DFT results

| crystal | system | theory | remark | axial ⁹¹Zr hyperfine coupling b (A∥ = a + 2b) [MHz] |
|---|---|---|---|---|
| monoclinic zirconia | titanium substituting for zirconium, charge -1, spin 1/2, about C1 symmetry, nucleus: Zr with 7 O at 2.06 to 2.29 Å, 3.43 Å from the atom with the most spin | r²SCAN on HSE06 geometries | hardly checked against measurements for such a metal; the isotropic part lacks core polarization; in a test radical the isotropic part was over 25% off the all-electron value | -0.24 |